We ran r²SCAN on MgNi6Si6 (space group P6/mmm) and found that its magnitude of the Ni quadrupole coupling constant is 17.7 MHz and its position of the highest-frequency peak in the nickel NQR spectrum is 8.90 MHz.
We ran r2SCAN+rVV10 on monoclinic ordered BeBr1.5Cl0.5 (space group Cm, monoclinic) and found that its magnitude of the Cl quadrupole coupling constant is 20.5 MHz and its position of the highest-frequency peak in the chlorine NQR spectrum is 10.3 MHz.
When monoclinic Rb6HCl2F3 (space group C2/m, monoclinic) is calculated with r2SCAN+rVV10, the magnitude of the Cl quadrupole coupling constant is 2.12 MHz and the position of the highest-frequency peak in the chlorine NQR spectrum is 1.07 MHz.
When tetragonal BaLiNaGeS4 (space group I-4, tetragonal) is calculated with r²SCAN, the magnitude of the S quadrupole coupling constant is 23.7 MHz and the position of the highest-frequency peak in the sulfur NQR spectrum is 11.9 MHz.
When monoclinic Sn2FeO2Cl2 (space group C2/m, monoclinic) is calculated with r2SCAN+U+rVV10, the magnitude of the O quadrupole coupling constant is 1.08 MHz, the position of the highest-frequency peak in the oxygen NQR spectrum is 0.312 MHz, the Vzz at the Cl nucleus is 1.68 ×10²¹ V/m², the asymmetry parameter of the electric field gradient at Cl is 0.45, the magnitude of the Cl quadrupole coupling constant is 3.33 MHz and the position of the highest-frequency peak in the chlorine NQR spectrum is 1.72 MHz.
We ran r2SCAN+rVV10 on C11H7AuIN (space group P-1) and found that its magnitude of the I quadrupole coupling constant is 841 MHz and its position of the highest-frequency peak in the iodine NQR spectrum is 252 MHz.
We ran r²SCAN on NbVPd6 (space group P4/mmm) and found that its magnitude of the V quadrupole coupling constant is 2.80 MHz and its position of the highest-frequency peak in the vanadium NQR spectrum is 0.600 MHz.
We ran r²SCAN on hexagonal AlCuMn4C2 (space group P-6m2, hexagonal) and found that its magnitude of the Al quadrupole coupling constant is 9.06 MHz, its position of the highest-frequency peak in the aluminum NQR spectrum is 2.72 MHz, its Vzz at the C nucleus is 0.36 ×10²¹ V/m² and its asymmetry parameter of the electric field gradient at C is 0.00.
We ran r2SCAN+U on orthorhombic AlCuCsF6 (space group Imma, orthorhombic) and found that its magnitude of the Cu quadrupole coupling constant is 161 MHz, its position of the highest-frequency peak in the copper NQR spectrum is 80.6 MHz, its Vzz at the Al nucleus is 1.67 ×10²¹ V/m², its asymmetry parameter of the electric field gradient at Al is 0.04, its magnitude of the Al quadrupole coupling constant is 5.91 MHz and its position of the highest-frequency peak in the aluminum NQR spectrum is 1.77 MHz.
We ran r²SCAN on monoclinic Cs2LiCrC6N6 (space group P21/c, monoclinic) and found that its magnitude of the Li quadrupole coupling constant is 0.017 MHz, its position of the highest-frequency peak in the lithium NQR spectrum is 0.009 MHz, its Vzz at the Cr nucleus is -0.057 ×10²¹ V/m², its asymmetry parameter of the electric field gradient at Cr is 0.82, its magnitude of the Cr quadrupole coupling constant is 0.208 MHz and its position of the highest-frequency peak in the chromium NQR spectrum is 0.115 MHz.
We ran r²SCAN on monoclinic InAu6CuBa2 (space group C2/m, monoclinic) and found that its magnitude of the Cu quadrupole coupling constant is 19.9 MHz, its position of the highest-frequency peak in the copper NQR spectrum is 10.5 MHz, its Vzz at the In nucleus is 10.4 ×10²¹ V/m², its asymmetry parameter of the electric field gradient at In is 0.74, its magnitude of the In quadrupole coupling constant is 194 MHz and its position of the highest-frequency peak in the indium NQR spectrum is 30.8 MHz.
We ran r²SCAN on tetragonal LiSi2B (space group P42/nmc, tetragonal) and found that its magnitude of the B quadrupole coupling constant is 0.296 MHz and its position of the highest-frequency peak in the boron NQR spectrum is 0.149 MHz.
When monoclinic RhNiCa2O6 (space group C2/m, monoclinic) is calculated with r2SCAN+U, the magnitude of the Ni quadrupole coupling constant is 0.801 MHz, the position of the highest-frequency peak in the nickel NQR spectrum is 0.409 MHz, the Vzz at the Rh nucleus is -1.75 ×10²¹ V/m² and the asymmetry parameter of the electric field gradient at Rh is 0.71.
When monoclinic BaBiO5As (space group C2/m, monoclinic) is calculated with r²SCAN, the magnitude of the Bi quadrupole coupling constant is 867 MHz, the position of the highest-frequency peak in the bismuth NQR spectrum is 140 MHz, the Vzz at the As nucleus is -5.82 ×10²¹ V/m², the asymmetry parameter of the electric field gradient at As is 0.09, the magnitude of the As quadrupole coupling constant is 43.8 MHz and the position of the highest-frequency peak in the arsenic NQR spectrum is 21.9 MHz.
We ran r²SCAN on Zr2GeAs3 (space group P-4m2) and found that its magnitude of the Ge quadrupole coupling constant is 97.0 MHz and its position of the highest-frequency peak in the germanium NQR spectrum is 16.2 MHz.
When hexagonal PtScGe (space group P63mc, hexagonal) is calculated with r²SCAN, the magnitude of the Ge quadrupole coupling constant is 43.1 MHz and the position of the highest-frequency peak in the germanium NQR spectrum is 7.19 MHz.
When HfNi4As2 (space group P42/mnm) is calculated with r²SCAN, the magnitude of the Ni quadrupole coupling constant is 7.51 MHz, the position of the highest-frequency peak in the nickel NQR spectrum is 4.09 MHz, the Vzz at the As nucleus is 2.95 ×10²¹ V/m², the asymmetry parameter of the electric field gradient at As is 0.22, the magnitude of the As quadrupole coupling constant is 22.2 MHz and the position of the highest-frequency peak in the arsenic NQR spectrum is 11.2 MHz.
When Mg2ZrIr2 (space group Cmmm) is calculated with r²SCAN, the magnitude of the Zr quadrupole coupling constant is 5.51 MHz and the position of the highest-frequency peak in the zirconium NQR spectrum is 1.53 MHz.
When tetragonal AuRuSc2 (space group P4/mmm, tetragonal) is calculated with r²SCAN, the magnitude of the Ru quadrupole coupling constant is 86.4 MHz and the position of the highest-frequency peak in the ruthenium NQR spectrum is 25.9 MHz.
We ran r²SCAN on Cu2NbGe (space group P4/mmm) and found that its magnitude of the Nb quadrupole coupling constant is 31.8 MHz, its position of the highest-frequency peak in the niobium NQR spectrum is 5.30 MHz, its Vzz at the Ge nucleus is 15.0 ×10²¹ V/m², its asymmetry parameter of the electric field gradient at Ge is 0.00, its magnitude of the Ge quadrupole coupling constant is 71.0 MHz and its position of the highest-frequency peak in the germanium NQR spectrum is 11.8 MHz.
We ran r²SCAN on PtZn2Ga (space group P63/mmc) and found that its magnitude of the Ga quadrupole coupling constant is 69.2 MHz and its position of the highest-frequency peak in the gallium NQR spectrum is 34.6 MHz.
We ran r²SCAN on orthorhombic InPd2Sc2 (space group Immm, orthorhombic) and found that its magnitude of the Pd quadrupole coupling constant is 226 MHz, its position of the highest-frequency peak in the palladium NQR spectrum is 67.6 MHz, its Vzz at the In nucleus is 16.1 ×10²¹ V/m², its asymmetry parameter of the electric field gradient at In is 0.54, its magnitude of the In quadrupole coupling constant is 300 MHz and its position of the highest-frequency peak in the indium NQR spectrum is 48.9 MHz.
We ran r²SCAN on tetragonal GaCuTa (space group I4/mmm, tetragonal) and found that its magnitude of the Cu quadrupole coupling constant is 7.91 MHz, its position of the highest-frequency peak in the copper NQR spectrum is 4.27 MHz, its Vzz at the Ga nucleus is 1.23 ×10²¹ V/m², its asymmetry parameter of the electric field gradient at Ga is 0.00, its magnitude of the Ga quadrupole coupling constant is 5.09 MHz and its position of the highest-frequency peak in the gallium NQR spectrum is 2.54 MHz.
When Ba3Si3ON5Cl (space group Cc) is calculated with r²SCAN, the magnitude of the Cl quadrupole coupling constant is 12.9 MHz and the position of the highest-frequency peak in the chlorine NQR spectrum is 6.65 MHz.